Calculated properties

gaseous MoBr3, 10 Pa in 100 Pa of N2
functional: unimolecular rate theory on r²SCAN-D4//PBE0-D3(BJ)
remark: the same calculation in ωB97M-V missed its lab check on main-group rates
log₁₀ k$_{uni}$,tot (s⁻¹), upper bound for one-step decomposition at T = 100 °C: -32.0
log₁₀ k$_{uni}$,tot (s⁻¹), upper bound for one-step decomposition at T = 200 °C: -22.6
log₁₀ k$_{uni}$,tot (s⁻¹), upper bound for one-step decomposition at T = 300 °C: -16.6
log₁₀ k$_{uni}$,tot (s⁻¹), upper bound for one-step decomposition at T = 400 °C: -12.4

Ta$_4$N$_5$ (I4/m), r2SCAN structure
functional: PBEsol + Boltzmann transport with a constant relaxation time
remark: the same calculation in r2SCAN missed its lab check on Hall coefficients for a constant mean free path; so anisotropic that a polycrystal's value can lie far from the mean
ordinary Hall coefficient for B ∥ a and ω$_{cτ}$ ≪ 1 at 295 K (R$_H$ < 0 for electrons): -1.44 ×10⁻¹⁰ m³/C
ordinary Hall coefficient R$_0$ in the low-field limit (T = 295 K, H ∥ c, negative for electrons): -7.03 ×10⁻¹⁰ m³/C
direction-averaged ordinary low-field Hall coefficient R$_H$ at 295 K (negative for electrons): -3.30 ×10⁻¹⁰ m³/C

gaseous CrCl4, name: chromium tetrachloride
functional: ωB97X-D3(BJ)
zero-point energy: 0.161 eV
lowest normal-mode frequency (harmonic): 122 cm-1
maximum harmonic vibrational wavenumber: 512 cm-1

Ga$_2$O$_3$ in the amorphous state, Ga atom (neighbours O at 1.83, 1.90, 2.00 and 2.03 Å; nearest metal Ga at 2.74 Å; 1.71 Å from the defect) at an O vacancy (charge +1; the missing O was bonded to 3 Ga; nearest metals Ga at 1.7 Å, Ga at 1.7 Å, Ga at 1.8 Å, Ga at 3.7 Å and Ga at 3.7 Å)
functional: HSE06 on r²SCAN geometries
remark: a learned potential made the glass; this form is never the stable one in HSE06
integrated s spin density within the atom's PAW sphere: 0.059 electrons
on-site p spin magnetisation within the PAW radius: 0.053 electrons
local d spin magnetization in the PAW sphere: 0.016 electrons

zinc-blende gallium antimonide, $\mathrm{B_{i}}$
functional: DFT-HSE06
remark: an unsure finite-size correction; a lower state may be missing; the guest may have taken a host atom's site; spin-orbit coupling matters here, and is left out; this method missed its lab check
trap level E$_t$ − E$_v$ (+/-): 0.58 eV
trap depth E$_c$ − E$_t$ (+/-): 0.30 eV

formation of Mo(HF)NF$_2$* from Mo(NH)F$_3$* on the Mo/N-terminated (001) surface of β-Mo$_2$N
functional: harmonic transition-state theory on rev-vdW-DF2
remark: this method missed its lab check on barriers
log10 of the forward rate coefficient in s⁻¹ at 200 °C: -8.0
log10 of the forward rate coefficient in s⁻¹ at 300 °C: -4.2
log10 of the forward rate coefficient in s⁻¹ at 400 °C: -1.6
log10(k_−1/s⁻¹), reverse step, T = 300 °C: 10.3

isolated neutral Be–K atom pair, lowest electronic state found, spin-unrestricted
functional: scalar-relativistic PBE0
remark: unlike r2SCAN's
N$_α$ − N$_β$ at R = 1.1 Å: 1
N$_α$ − N$_β$ at R = 1.2 Å: 1
N$_α$ − N$_β$ at R = 1.6 Å: 1

reaction CoCp(CO)2(g) + 2 AlH(CH3)2(g) → CoAl(s) + AlCp(g) + 1/2 C2H4(g) + 2 CO(g) + 3 CH4(g)
functional: ωB97M(2) with measured sublimation enthalpies and rev-vdW-DF2's formation energy of the solid
remark: the same calculation in ωB97M-V missed its lab check
ΔH$_r$ at 298 K: 0.30 eV